[HSE06+D3] LuHI2 (P6_3/mmc, no. 194), +0.8% uniaxial strain along [11-20]: calculated E_gap = 3.8 eV
[AM05] LiAg2SbSe4 (P-42m): calculated E_gap = 0.4 eV
[SOGGA11] Pb2Zn4SSe5 (P3m1): calculated E_gap = 0.9 eV
[HSE06+D3(BJ)] C4H8Cl2N8Zn (P21/c): calculated E_gap = 5.9 eV
[HSE06] CdBe4S3Te2 (Imm2, no. 44): calculated E_gap = 1.6 eV
[AM05] L10 NbIr: calculated E_gap = 0.0 eV; vs measured: NbIr (phase not stated): band gap = 0 eV (a metal, no gap)
[HSE06] Ta2V3W intermetallic (R-3m, no. 166), +2% biaxial strain in the (11-20) plane, other dimensions held: calculated E_gap = 0.0 eV
[HSE06] CsRb3P2Br10 (Pmm2), on the lattice of CsRb3P2Cl10: calculated E_gap = 3.0 eV
[HSE03] ordered ScGa0.5Al1.5 (R-3m, no. 166): calculated E_gap = 0.0 eV
[PBEsol] potassium sulfide KS (P-62m, no. 189): calculated E_gap = 1.4 eV
[HSE06] Ti3Cu2Al intermetallic (P4/mmm, no. 123): calculated E_gap = 0.0 eV
[DSH] C5H10CdN4O4S2 (P2_12_12_1, no. 19), at 4 GPa: calculated E_gap = 6.6 eV
[GW (G0W0 from r2SCAN)] CaInBr3 (R3m), on the lattice of CaInCl3: calculated E_gap = 5.3 eV
[HSE06] ordered Mg0.2Cd0.4Hg0.4Te (Imm2, no. 44): calculated E_gap = 1.1 eV
[PBEsol] Tl2SeCl4Br2 (I4/mmm, no. 139): calculated E_gap = 1.9 eV
[revTPSS] ordered Hf0.5Zr0.5O2 (I4_1/a, no. 88): calculated E_gap = 4.4 eV
[LDA] nickel gallium phosphide NiGa2P3 (Cm, no. 8): calculated E_gap = 0.0 eV
[vdW-DF3-opt1] LiIrGe2O6 (R3, no. 146) (remark: doubtful: the gap is so narrow that the bands may be crossed or inverted): calculated E_gap = 0.1 eV
[PBEsol] Pb2In2O5 (Immm): calculated E_gap = 0.7 eV
[r2SCAN-L] K2TeBr4I2 (C2/m, no. 12): calculated E_gap = 2.0 eV
[HSE06] potassium zinc arsenide KZnAs (P6_3/mmc, no. 194): calculated E_gap = 1.1 eV
[r²SCAN] Sc2PtCu2 intermetallic (I4/mmm, no. 139), -0.8% uniaxial strain along [110]: calculated E_gap = 0.0 eV
[DD-RSH-CAM] Cs2YbBrCl3 (Cmmm, no. 65) (remark: 4f levels left out): calculated E_gap = 8.0 eV
[PBEsol] tantalum carbide Ta3C4 (Immm, no. 71), on the lattice of Ta3B4: calculated E_gap = 0.0 eV